Within DFT-r2SCAN, YbAgSn in P-6m2, no. 187 is found to have an E_form of -0.58 eV per atom.